Crystal & System & Functional & Remark & log10(θ) at adsorption-desorption equilibrium for the intact molecule, 250 °C, reactions ignored \\
\hline
dried a-SiO$_{2}$ with strained, exposed Si sites and 1.4 free OH/nm² & BCl3 adsorbed, 1.45 nm² surface unit cell, gas-phase pressure of 10 Pa & transition-state theory on optB88-vdW//r²SCAN+rVV10 & not checked against measurements; one patch of a glass that a learned potential made; the slab has a lower form & -7.7 \\
a-Si$_{3}$N$_{4}$ with an areal density of 4.3 per nm² for NH$_{2}$ and 4.3 per nm² for NH & H2 adsorbed on a full inhibitor layer of acetic acid (bound by AcOH + NH2* → C2H3O2* + NH3; 4.3 per nm²), 1.16 nm² surface unit cell, gas-phase pressure of 10 Pa & transition-state theory on r²SCAN+rVV10 & this method missed its lab check on layers' densities and losses; one patch of a glass that a learned potential made; the slab has a lower form & -7.4 \\
bare W(110) & pyridine adsorbed, 1.13 nm² cell, gas at 10 Pa & transition-state theory on r²SCAN+rVV10 & - & 0.0 \\
Ru (0001), bare & tetrakis(ethylmethylamido)hafnium adsorbed on a full inhibitor layer of aniline (bound by aniline → C6H6N* + ½ H2; 1.9 per nm²), less one molecule per cell,, 1.57 nm² surface unit cell, gas-phase pressure of 10 Pa & transition-state theory on optB88-vdW//r²SCAN+rVV10 & not checked against measurements; with estimated vibrations & 0.0 \\